{"compound": "Mg5PrLu2", "space_group": "I4/mmm, #139", "method": "PBEsol", "crystal density [g/cm3]": 5.085, "nearest-neighbor distance averaged over all atoms [Å]": 3.150, "lattice parameter a [Å]": 5.220, "lattice parameter c [Å]": 14.68, "mean distance d_avg of the 14 nearest atoms from the Lu site [Å]": 3.405}
{"compound": "CaAuGa6", "space_group": "P4/mmm, #123", "system": "-3% equibiaxial strain in (001)", "method": "MACE-MPA-0 (machine-learned potential)", "mean atomic volume [Å³/atom]": 20.1}
{"compound": "Nb3TaRu4", "space_group": "P4/mmm, #123", "method": "HSE06", "elastic constant C33 [GPa]": 359.5, "elastic constant C44 [GPa]": 62.69, "VRH Poisson's ratio": 0.345, "polycrystalline P-wave velocity [km s⁻¹]": 5.704, "shear sound speed (polycrystalline) [km s⁻¹]": 2.773, "elastic Debye temperature θD [K]": 370.5}
{"compound": "FeCo4Ni8", "space_group": "C2/m", "method": "r2SCAN", "net magnetic moment μ [μB/atom]": 1.21}